GGA-PBEsol run on rhombohedral ordered InP0.5As0.5 (space group R3m, No. 160), biaxially strained by +1% in the (0001) plane finished: strain energy Es = 2.058 meV atom⁻¹, avg. in-plane stress (+ = tension) = 1.212 GPa
AM05 run on trigonal CsRbLiRhBr6 (space group P3m1, No. 156), +3% biaxial strain in (11-20), no Poisson relaxation finished: strain energy Es = 3.964 meV atom⁻¹, avg. in-plane stress (+ = tension) = 0.609 GPa
PET-OMat-S (machine-learned potential) run on cubic MnPd2Pb (space group Fm-3m, No. 225), biaxially strained by +2.4% in the (001) plane finished: strain energy Es = 0.869 meV atom⁻¹, avg. in-plane stress (+ = tension) = 0.375 GPa
DFT-LDA run on HgSc2Se2Te2 (space group C2), +3% biaxial strain in the (001) plane finished: strain energy Es = 7.588 meV atom⁻¹, avg. in-plane stress (+ = tension) = 1.353 GPa